Formula & Space group & measured & Method & Result \\
\hline
SnTaS$_{2}$ & P6$_{3}$/mmc & - & r2SCAN & formation energy from the elements -0.9 eV/atom \\
Ca6Tl5F2 & I4/mmm & - & PBE & ħω_p,max − ħω_p,min 5.40 eV \\
Sr$_{2}$AcGa$_{2}$N$_{3}$ & I4/mmm & - & r2SCAN & magnetic moment per atom 0.0 μ_B/atom \\
TiTaSe$_{4}$ & P2/m & - & r2SCAN+D4 & calculated energy band gap 0.0 eV \\
TaW$_{3}$N & P4/nmm & - & PBEsol, at 300 K with vibrations & PBEsol volume at 300 K including vibrational effects 13.71 Å3/atom \\
beta-Nb$_{2}$C & - & Nb2C (hexagonal): formation enthalpy = -186.2 kJ/mol (298 K) & r2SCAN & formation energy from the elements -0.6 eV/atom \\
LiMoO$_{3}$ & Imm2 & - & PBEsol & magnetic moment per atom 0.0 μ_B/atom \\
Rb$_{2}$NiCl$_{6}$ & Fm$\bar{3}$m & - & r2SCAN+rVV10 & calculated energy band gap 0.7 eV \\